Task: estimate the r2SCAN+rVV10 with HSE06 band edges result for Fm-3m ThO2(111) on Fm-3m Rb2Te(111).
Answer: valence band offset ΔE$_{v}$ (positive if lower in the substrate) -2.45 eV and conduction band offset ΔE$_{c}$ (positive if lower in the substrate) 1.06 eV

Q: What does r2SCAN+rVV10 give for PdHg(101) [P4/mmm]/PtP$_{2}$(100) [Pa-3]?
A: The shortest interfacial contact distance is 2.28 angstrom and the interfacial dipole energy is -0.55 eV.